Q: What does r²SCAN+rVV10 give for a neutral Ta vacancy in PdTa2Te6 in C2/m (27-atom cell)?
A: The DOS within ~0.4 eV of EF is 0.388 states/eV per atom.

Task: estimate the optPBE-vdW result for a Na atom occupying a Ta lattice site (Na_Ta) in L12 Co3Ta in Pm-3m (1 in 8).
Answer: DOS within ~0.4 eV of EF 1.340 states/eV per atom

Q: What does DFT-HSE06 give for a Zn atom occupying an Au lattice site (Zn_Au) in hexagonal SnInAu in P63mc (1 in 8)?
A: The DOS within ~0.4 eV of EF is 0.349 states/eV per atom.

Q: What does N12 give for orthorhombic In2Cu7FeMg2 in Cmm2 (close pair)?
A: The DOS within ~0.4 eV of EF is 0.530 states/eV per atom, the spin polarization near the Fermi level is -20.92 %, the total magnetic moment per cell is 4.414 μB and the highest spin moment of any atom is 2.244 μB.

Task: estimate the DFT-PBEsol result for tetragonal NiIrSi in P4/nmm.
Answer: DOS within ~0.4 eV of EF 0.817 states/eV per atom

Q: What does r²SCAN-L give for a neutral La vacancy (site 1 of 2) in MgLaSn in P63/mmc (36-atom cell)?
A: The DOS within ~0.4 eV of EF is 0.577 states/eV per atom.

Q: What does DFT-HSE06 give for a neutral vanadium-on-Au antisite in orthorhombic AuV5 in Cmmm (24-atom cell)?
A: The DOS within ~0.4 eV of EF is 0.735 states/eV per atom.

Q: What does optPBE-vdW give for the neutral C interstitial (C_i) in tetragonal Al4Pd3PtCa2 in P-4m2 (30-atom cell)?
A: The DOS within ~0.4 eV of EF is 0.451 states/eV per atom.